GFN1-xTB (tight binding) gives orthorhombic Si2CN4 in Aea2, #41 ((001) in-plane biaxial strain of -1.2%) a volume of 14.1 Å³ per atom.